{"compound": "cesium heptafluoroxenate(VI)", "space_group": "P213", "method": "r2SCAN shifted to the HSE06 gap", "optical absorption edge at 10 μm⁻¹ (direct transitions only) [eV]": 4.90, "absorption coefficient at 589 nm from direct transitions [per μm]": 0.00, "ideal PCE at 0.5 μm absorber thickness (direct transitions only) [%]": 0.0}
{"compound": "Fr2CeAgCl6", "space_group": "Fm-3m", "method": "r2SCAN+U shifted to the HSE06 gap", "optical absorption edge at 10 μm⁻¹ (direct transitions only) [eV]": 6.13, "absorption coefficient at 589 nm from direct transitions [per μm]": 0.00, "ideal PCE at 0.5 μm absorber thickness (direct transitions only) [%]": 0.0}
{"compound": "Cs2RbAuF6", "space_group": "Fm-3m", "method": "r2SCAN shifted to the HSE06 gap", "optical absorption edge at 10 μm⁻¹ (direct transitions only) [eV]": 3.11, "absorption coefficient at 589 nm from direct transitions [per μm]": 0.00, "ideal PCE at 0.5 μm absorber thickness (direct transitions only) [%]": 0.7}
{"compound": "ordered Ga0.25Al0.75N", "space_group": "P-43m", "method": "r2SCAN shifted to the HSE06 gap", "optical absorption edge at 10 μm⁻¹ (direct transitions only) [eV]": 5.39, "absorption coefficient at 589 nm from direct transitions [per μm]": 0.00, "ideal PCE at 0.5 μm absorber thickness (direct transitions only) [%]": 0.0}
{"compound": "AST-type silicon(IV) oxide", "space_group": "Fm-3m", "method": "r2SCAN shifted to the HSE06 gap", "optical absorption edge at 10 μm⁻¹ (direct transitions only) [eV]": 9.45, "absorption coefficient at 589 nm from direct transitions [per μm]": 0.00, "ideal PCE at 0.5 μm absorber thickness (direct transitions only) [%]": 0.0}
{"compound": "Fr2ReBr6", "space_group": "Fm-3m", "method": "r2SCAN+rVV10 shifted to the HSE06 gap", "optical absorption edge at 10 μm⁻¹ (direct transitions only) [eV]": 3.13, "absorption coefficient at 589 nm from direct transitions [per μm]": 0.00, "ideal PCE at 0.5 μm absorber thickness (direct transitions only) [%]": 2.6}
{"compound": "Li4MoBr6F", "space_group": "F-43m", "method": "r2SCAN+U+rVV10 shifted to the HSE06 gap", "optical absorption edge at 10 μm⁻¹ (direct transitions only) [eV]": 4.38, "absorption coefficient at 589 nm from direct transitions [per μm]": 0.00, "ideal PCE at 0.5 μm absorber thickness (direct transitions only) [%]": 0.6}
{"compound": "Ba3MgIrO6", "space_group": "R-3c", "method": "r2SCAN shifted to the HSE06 gap", "optical absorption edge at 10 μm⁻¹ (direct transitions only) [eV]": 1.68, "ideal PCE at 0.5 μm absorber thickness (direct transitions only) [%]": 18.0}
{"compound": "Ra2MgTeO6", "space_group": "Fm-3m", "method": "r2SCAN shifted to the HSE06 gap", "optical absorption edge at 10 μm⁻¹ (direct transitions only) [eV]": 5.46, "absorption coefficient at 589 nm from direct transitions [per μm]": 0.00, "ideal PCE at 0.5 μm absorber thickness (direct transitions only) [%]": 0.2}
{"compound": "Ra2CrUO6", "space_group": "Fm-3m", "method": "r2SCAN+U shifted to the HSE06 gap", "optical absorption edge at 10 μm⁻¹ (direct transitions only) [eV]": 4.57, "absorption coefficient at 589 nm from direct transitions [per μm]": 0.00, "ideal PCE at 0.5 μm absorber thickness (direct transitions only) [%]": 0.0}
{"compound": "uvarovite garnet Ca3Cr2Si3O12", "method": "r2SCAN+U shifted to the HSE06 gap", "optical absorption edge at 10 μm⁻¹ (direct transitions only) [eV]": 5.53, "absorption coefficient at 589 nm from direct transitions [per μm]": 0.00, "ideal PCE at 0.5 μm absorber thickness (direct transitions only) [%]": 0.0}
{"compound": "EuGaF6", "space_group": "Fm-3m", "method": "r2SCAN shifted to the HSE06 gap", "optical absorption edge at 10 μm⁻¹ (direct transitions only) [eV]": 7.82, "absorption coefficient at 589 nm from direct transitions [per μm]": 0.00, "ideal PCE at 0.5 μm absorber thickness (direct transitions only) [%]": 0.0}